BeZnS2 [I-42d] / PBE / formation energy: -0.92 eV per atom
rhombohedral Ba$_{2}$LaSbO$_{6}$ [#148] / MACE-MPA-0 (machine-learned potential) / formation energy: -2.78 eV per atom
SnSi3O8 [P-4m2] / r²SCAN / formation energy: -2.58 eV per atom
tetragonal LiPt$_{6}$Cd [#123] / PBE (remark: doubtful: it includes the strain energy of another functional's geometry) / formation energy: -0.26 eV per atom